Computed values

1. amorphous In-Ga-Zn oxide (In:Ga:Zn = 1:3:6), O atom (bonded to 2 Ga and 1 Zn; 2.82 Å from the defect) at interstitial H (charge -1; as a hydroxyl; nearest metals Zn at 2.3 Å, Zn at 2.5 Å, Ga at 2.6 Å, Ga at 2.6 Å and Zn at 2.7 Å): r²SCAN (remark: not checked against measurements; a learned potential made the glass; it may ionize in a larger cell; metals trap two of the electrons, and in HSE06 such forms are almost never as stable as charge +1; without the cell's charged background, about 0.2 eV higher per unit of positive charge; with the core hole its sign may differ) initial-state O 1s binding energy relative to the average for oxygen in the defect-free film -0.01 eV, O 1s binding energy shift in the initial-state approximation, relative to the same atom without the defect -0.24 eV
2. HfO2(-111) (monoclinic, fluorinated, F coverage 18.3 nm⁻²), surface F atom (bonded to 2 Hf; 0.2 Å below the adsorbate-free surface's top heavy atom; one of 3 alike) beside intact adsorbed SiH(NMe2)3, θ = 0.76 nm⁻²: PBEsol ΔSCF on r2SCAN+rVV10 geometries (remark: its lab check passed, but had no case like this; the surface is metastable, as it has a lower form; a bond of the surface opens) F 1s binding energy (referenced to the vacuum level of the adsorbate-free surface, calibrated to one measured line) 692.66 eV